Ge5C7 (P3m1) / PET-OMAD-S (machine-learned potential) / V/N 11.3 Å³ per atom
Bi2Mg2Ba (P-3m1) / r2SCAN meta-GGA / heat of formation -0.80 eV per atom
AlGaYN3 (Cm), under uniaxial strain of +3% in the [100] direction, other dimensions fixed / DFT (PBE) / softest optical mode frequency at q = 0 (negative if unstable) 133.1 cm^-1 / average electronic part of the relative permittivity 5.919 / long-wavelength index of refraction (isotropic average) 2.433
Ni3Fe2Mn (Pmmm), -3.6% isotropic strain within the (100) plane / DFT (PBEsol) / unit-cell parameter a 2.515 Å / lattice parameter b 3.415 Å / c 7.125 Å / mass density 9.300 g/cm3 / average nearest-neighbor distance 2.373 Å / d_min(Ni–first shell) 2.368 Å
TcN (Pm-3m) / PET-MAD-S 1.6 (machine-learned potential) / energy per atom referenced to the NiAs-type structure -116.5 meV per atom
WGe (Pmma) / DFT (PBEsol) / heat of formation 0.34 eV per atom
FeS (iron(II) sulfide) (P4/nmm), +0.8% isotropic strain within the (001) plane / PBE+D3(BJ) (remark: without LO-TO splitting) / highest phonon wavenumber at q = 0 (without LO–TO splitting) 413 cm^-1
ordered W0.5Mo0.5 (R-3m) / DFT (PBE) (remark: doubtful: it includes the strain energy of another functional's geometry) / heat of formation 0.40 eV per atom
Zr3Sn (Fm-3m), +4.5% uniaxial strain along [111] / PBE+SOC / calculated energy gap 0.00 eV; vs experimental value: unstrained Zr3Sn (A15, Pm-3n): band gap = 0 eV (a metal, no gap)
ZrCuInBi (P4/nmm), +1% biaxial strain in the (001) plane / DFT (PBE) (remark: doubtful) / out-of-plane strain normal to (001) -1.073 %
GaBP2 (R3m) / PBE+D4 (remark: without LO-TO splitting) / highest phonon wavenumber at q = 0 (without LO–TO splitting) 733 cm^-1
ordered In0.5Ga0.5Te, nanosheet / PBE+D3 / calculated energy gap 1.29 eV
HgAg2Ge (F-43m) / PBE+D3(BJ) / heat of formation 0.20 eV per atom
HfTi2N3 (Immm), +1.2% uniaxial strain along [100] / DFT (PBE) / V/N 10.5 Å³ per atom
WRu3 (P63/mmc) / rSCAN / density of states N(E) averaged over approximately E_F ± 0.2 eV 0.993 states/eV per atom
SnPdAg2 (P3m1) / SCAN / mean Fermi velocity ⟨v_F⟩ 7.147 10⁵ m/s